crystal  space group  case  theory  surface formation energy [J/m^2]
Ti3Zr2Si4 (102)  P2_1/c, monoclinic  -  r2SCAN  2.15
ThCd3  P63/mmc  (10-10) surface  r2SCAN  0.84